crystal  symmetry  case  method  remark  maximum S²σ/τ at room temperature [×10¹⁰ W/(m K² s)]  maximum S²σ/τ at 600 K [×10¹⁰ W/(m K² s)]  maximum S²σ/τ at 900 K [×10¹⁰ W/(m K² s)]
trigonal MgPdTeO6  P-31c, no. 163  electron transport  r2SCAN+SOC  -  19  25  25
AgRhS2  P21/m  holes  r2SCAN+SOC  The undoped crystal's own electrons and holes change the coefficient by 10 μV/K or more up to 10¹⁸ per cm³ at 600 K and up to 10¹⁹ at 900 K, and the second set's often at heavier doping and lower temperature too. Those values, of which some even have their sign reversed, hang on the gap, and on giving electrons and holes the same relaxation time. r2SCAN usually makes a gap too narrow. HSE06 gives these bands a gap of 1.62 eV  24  52  71